Simulation summary

| crystal | system | theory | remark | log10(r(NH-covered TiN)/r(SiO<sub>2</sub>)) at 150 °C | log10(r(NH-covered TiN)/r(SiO<sub>2</sub>)) at 250 °C | log10(r(NH-covered TiN)/r(SiO<sub>2</sub>)) at 350 °C |
|---|---|---|---|---|---|---|
| TiN(111), with a full layer of NH in the places of the next N versus amorphous SiO2 with 4.1 OH per nm² | initial uptake of Mo(CO)6 with no inhibitor, precursor partial pressure 10 Pa | transition-state theory on optB88-vdW//r²SCAN+rVV10 (no better than guessing on published processes) | r2SCAN+rVV10 missed its lab check on sticking probabilities; first steps on ideal surfaces, not a film's selectivity; one patch of a glass that a learned potential made; the slab has a lower form; this approach missed its lab check on selectivity; uptake on NH-covered TiN may be too low | -4.8 | -3.6 | -2.8 |